DFT results

## first transition state in the aqueous cleavage of the Si-C bond of Si(OH)3-CH2SiH3 (a cluster model of SiC or SiCO) by F⁻, 2 further explicit waters, etchant at 1 mol/L, associative path; at this point: Si-F forms
B3LYP-D4/C-PCM results
silicon–carbon separation along the bond to the leaving group: 1.859 angstrom
imaginary frequency magnitude: 159 1/cm
silicon–fluorine separation along the forming bond: 2.268 angstrom
attack angle relative to the bond to the leaving group: 85 °

## the second transition state in the aqueous oxidation of the Si-C bond of Si(OSiH3)3-CH3 (a cluster model of a low-k organosilicate) by H2SO5, 3 further explicit waters, etchant at 1 mol/L, its parts already together, multistep oxidation; at this point: C-O forms, Si-C breaks, O-O breaks and H transfer
B3LYP-D4/C-PCM results
silicon–carbon separation along the bond to the leaving group: 1.979 angstrom
imaginary frequency magnitude: 550 1/cm

## the product complex of the gas-phase reaction Al(CH3CH(CH3)O)(CH3)2 + Si(NH2)4 → Al(CH3CH(CH3)O)(CH3)(NH2) + Si(CH3)(NH2)3, singlet; second reactant: a molecular model of an amino group; surface modeled: silicon nitride
ωB97X-D3(BJ) results
separation of the silicon and carbon atoms between which the reaction forms a bond: 1.86 angstrom
Mayer bond order for the silicon–carbon bond established in the course of the reaction: 1.17

## the second transition state in the aqueous cleavage of the Si-C bond of Si(OSiH3)(OH)2-CH3 (a cluster model of a low-k organosilicate) by HF, 3 further explicit waters, etchant at 1 mol/L, associative path; at this point: Si-C breaks and 3 H transfers
B3LYP-D4/C-PCM results
silicon–carbon separation along the bond to the leaving group: 2.067 angstrom
imaginary frequency magnitude: 1252 1/cm

## transition state of the gas-phase insertion Si(CH3)3(N(CH3)2) + SiH2 → CH3N(CH3)Si(CH3)2SiH2CH3, singlet path
ωB97X-D3(BJ) results
breaking Si–C bond length: 2.14 angstrom
bond order (Mayer) of the Si–C bond undergoing cleavage: 0.60
Si–Si bond-forming distance: 2.47 angstrom
Mayer bond order of the forming Si-Si bond: 0.63
interatomic distance R(Si-C) of the incipient bond: 2.20 angstrom
Mayer bond order (MBO) of the Si–C bond being formed: 0.58

## gaseous SiPhF3⁺, doublet, cation of: trifluoro(phenyl)silane
ωB97X-D3(BJ) results
central atom–ligand distance d(Si–C): 1.869 angstrom
central atom–ligand distance d(Si–F): 1.567 angstrom
minimum C-Si-F angle: 107 °
largest C–Si–F bond angle: 110 °
minimum bond angle θ(F–Si–F): 110 °
∠(F–Si–F)_max: 112 °

## the transition state of the gas-phase ligand exchange Pt(MeCp)(CH3)3 + SiH2I2 → Pt(MeCp)(CH3)2I + SiH2ICH3, singlet path
ωB97X-D3(BJ) results
interatomic distance R(Si-C) of the incipient bond: 1.99 angstrom
Mayer bond order (MBO) of the Si–C bond being formed: 0.92

## gaseous SiMeI, name: iodo(methyl)silicon
ωB97X-D3(BJ) results
r(Si-C): 1.888 angstrom
r(Si-I): 2.459 angstrom
angle C-Si-I: 98 °

## post-reaction complex of the ligand exchange Ir(CH2CHCH2)(CO)3 + Si2H6 → IrH(CO)3 + CH2CHCH2SiH2SiH3 in the gas phase, singlet
ωB97X-D3(BJ) results
separation of the silicon and carbon atoms between which the reaction forms a bond: 1.88 angstrom
Mayer bond order for the silicon–carbon bond established in the course of the reaction: 1.06

## product complex of the gas-phase reaction Ru(cyclo[CHCHCHCHN])(EtCp) + SiH(NH2)3 → RuH(cyclo[CHCHCHCHN]) + Si(NH2)3(cyclo[C(CH2CH3)CHCHCHCH]), singlet; second reactant: a molecular model of a hydride on nitride; surface modeled: silicon nitride
ωB97X-D3(BJ) results
separation of the silicon and carbon atoms between which the reaction forms a bond: 1.90 angstrom
Mayer bond order for the silicon–carbon bond established in the course of the reaction: 0.91

## gaseous SiMe3Br
PBE0-D3(BJ) results
coordination bond length Si-C, central atom to ligand: 1.862 angstrom
coordination bond length Si-Br, central atom to ligand: 2.248 angstrom
IAO atomic charge at the Si center: 1.15 e
net atomic charge of the central silicon atom by Bader partitioning: 2.81 e

## gaseous SiMeF3
PBE0-D3(BJ) results
coordination bond length Si-C, central atom to ligand: 1.827 angstrom
coordination bond length Si-F, central atom to ligand: 1.579 angstrom
IAO atomic charge at the Si center: 1.95 e
net atomic charge of the central silicon atom by Bader partitioning: 3.21 e

## reactant complex of the gas-phase reaction Mo(MeCp)(CO)2(NO) + Si(NH2)4 → Mo(NH2)(CO)2(NO) + Si(NH2)3(cyclo[C(CH3)CHCHCHCH]), singlet; second reactant: a molecular model of an amino group; surface modeled: silicon nitride
ωB97X-D3(BJ) results
separation of the silicon and carbon atoms between which the reaction forms a bond: 4.58 angstrom
Mayer bond order for the silicon–carbon bond established in the course of the reaction: 0.00

## first-order saddle point on the gas-phase ligand-exchange pathway from SiCl(CH3)3 + Si2H6 to SiHCl(CH3)2 + CH3SiH2SiH3, singlet path
ωB97X-D3(BJ) results
breaking Si–C bond length: 2.12 angstrom
bond order (Mayer) of the Si–C bond undergoing cleavage: 0.59
breaking Si–H bond length: 1.73 angstrom
bond order (Mayer) of the Si–H bond undergoing cleavage: 0.35
interatomic distance R(Si-H) of the incipient bond: 1.65 angstrom
Mayer bond order (MBO) of the Si–H bond being formed: 0.49

## TS(Ga(C2H5)3 + Si2H6 → Ga(C2H5)2(SiH3) + SiH3CH2CH3, gas-phase silylation), singlet path
ωB97X-D3(BJ) results
interatomic distance R(Si-C) of the incipient bond: 2.31 angstrom
Mayer bond order (MBO) of the Si–C bond being formed: 0.43

## gaseous Si(CH2Ph)Cl3, name: (benzyl)trichlorosilane
ωB97X-D3(BJ) results
central atom–ligand distance d(Si–C): 1.852 angstrom
central atom–ligand distance d(Si–Cl): 2.036 angstrom
minimum C-Si-Cl angle: 110 °
largest C–Si–Cl bond angle: 111 °
angle Cl-Si-Cl: 108 °